Computed values

* Cu2CdGeSTe3 (Cm): BEEF-vdW volume 28 Å³/atom
* InGa2AlSb4 (Cm): PET-OMAD-S (machine-learned potential) frequency of the lowest Γ-point optical mode (negative values denote imaginary frequencies) 37.09 cm-1
* TiSe2 (Pbcn): LDA density of states N(E) averaged over approximately EF ± 0.4 eV 0.411 states/eV per atom
* CsCd4P3 (P4/mmm): GGA-PBEsol elastic constant C13 16.29 GPa, elastic constant C33 44.10 GPa, elastic constant C44 11.61 GPa, isotropic Poisson ratio (VRH) 0.272, vL (polycrystal) 3.211 km s⁻¹, polycrystalline transverse sound velocity 1.797 km s⁻¹
* RhCu7 (Fm-3m): PET-OMat-S (machine-learned potential) VRH shear modulus G 52.89 GPa, VRH Young's modulus 142.4 GPa, elastic constant C11 189.3 GPa, elastic constant C12 137.5 GPa, elastic constant C44 85.03 GPa, isotropic Poisson ratio (VRH) 0.347
* Cs2SeI4 (I4/mmm): optB88-vdW CBM effective mass 0.53 m0
* Na2InRhCl6 (R3): HSE calculated density 3.023 g/cm3, average distance from each atom to its closest neighbor 2.604 Å, length of lattice vector a 6.703 Å, lattice constant c 20.18 Å, average In-site bond length (6 nearest neighbors) 2.539 Å
* Ti8PbGe3 (Imm2), at a pressure of 2.5 GPa: HSE volume 16 Å³/atom